Computed values

Ru3Ir2Co (P-3m1), (10-10)-oriented surface, slab thickness = 6.9 Å by r2SCAN => surface energy σ 2.90 J m-2
BaSrPd2P2 (P-3m1), (11-20)-oriented surface, slab thickness = 8.3 Å by PBEsol => surface energy σ 1.05 J m-2
SnSTe (Imma), (110)-oriented surface, slab thickness = 11.1 Å by PBEsol => surface energy σ 0.30 J m-2
Ti2Rh3Cu (P-3m1), (10-10)-oriented surface, slab thickness = 3.7 Å by SOGGA (remark: doubtful: it includes the strain energy of another functional's geometry) => surface energy σ 2.65 J m-2